DFT results

At the r2SCAN meta-GGA level, LaTiSbO6(2-1-12) surface in P312, #149 (outermost layer O, subsurface 2 O) shows a γ_surf of 1.07 J m⁻². According to r2SCAN+rVV10 with HSE06 band edges, Mg vacancy in Mg2CdZnSe4 in I-42m (in the growth that favours it most) (remark: further charges may be stable) has an E_form at the VBM (q = +4) of 1.90 eV, an E_form at the VBM (q = +3) of 1.34 eV, an E_form at the VBM (q = +2) of 1.25 eV, an E_form at the VBM (q = 0) of 2.42 eV, an E_form at the VBM (q = -1) of 3.07 eV and an E_form at the VBM (q = -2) of 4.62 eV.